{"compound": "N at the asymmetric 35.4° grain boundary (1 -4 1)/(-11 -4 5) (Σ27) in L12 Al3Sc", "system": "minimum-energy arrangement found, solute density 1.88 atoms nm⁻²", "method": "RPBE", "remark": "not checked against measurements; the solute changed the boundary's structure; a lower structure may exist", "average segregation energy per solute atom relative to the most stable site in bulk Al3Sc (negative if bound) [eV]": -1.18}